DFT results

Within LDA, monoclinic hafnium tantalum tin selenide (HfTaSnSe₆) [Cm, #8] is found to have a computed E_gap of 0.0 eV.

tetragonal intermetallic Ta₄Au [I4/m, #87] was studied in r²SCAN, where its near-Fermi-level density of states (DOS, window half-width ≈ 0.2 eV) equals 0.822 states/eV per atom.

Within HSE, orthorhombic hafnium zirconium nickel silicide (Hf₂ZrNi₄Si₄) [Immm, #71] is found to have a computed E_gap of 0.0 eV.

tetragonal intermetallic RhSn₂ [I4/mcm, #140] was studied in MGGAC, where its near-Fermi-level density of states (DOS, window half-width ≈ 0.2 eV) equals 0.374 states/eV per atom.

tetragonal potassium hexabromostannate [I4/m, #87] was studied in r²SCAN, where its CBM effective mass equals 0.51 mₑ.

Within MACE-MPA-0 (machine-learned potential), orthorhombic hafnium diantimonide [Pnma, #62] is found to have a Voigt–Reuss–Hill shear modulus of 48.88 GPa, a VRH Young's modulus of 125.8 GPa, an isotropic Poisson ratio (VRH) of 0.287, a longitudinal sound velocity vl (polycrystalline) of 4.051 km/s, a polycrystalline shear wave velocity of 2.214 km/s and a Debye temperature from elastic constants of 256.9 K.

Within LDA, tetragonal intermetallic CoPtNi₂Al₄ [I4mm, #107] is found to have a near-Fermi-level density of states (DOS, window half-width ≈ 0.2 eV) of 0.601 states/eV per atom.

monoclinic scandium sodium vanadium oxide (ScNaV₂O₇) [C2, #5] (constrained to the ScAgV₂O₇ lattice) was studied in r2SCAN-L, where its computed minimum direct energy gap equals 3.158 eV.

monoclinic Sc₄Mn₂Fe₂Si₃Ge [Pm, #6] (-3% equibiaxial strain in (010)) was studied in r²SCAN, where its longest center-to-vertex distance in the Ge coordination polyhedron equals 2.778 angstrom and its lattice strain perpendicular to the (010) planes equals 2.477 %.

tetragonal intermetallic NbW₂Co₄ [I4mm, #107] was studied in MS-PBEl (remark: doubtful: it includes the strain energy of another functional's geometry), where its E_form equals 0.1 eV per atom.

HgAl2Te4 [P-42m] was studied in HSE, where its C33 equals 44.65 GPa, its C44 equals 20.98 GPa, its isotropic Poisson ratio (VRH) equals 0.272, its longitudinal sound velocity vl (polycrystalline) equals 3.194 km/s, its polycrystalline shear wave velocity equals 1.789 km/s and its Debye temperature from elastic constants equals 185.4 K.

orthorhombic intermetallic CoCu₃ [Cmmm, #65] (constrained to the CoPt₃ lattice) was studied in HSE, where its computed E_gap equals 0.0 eV.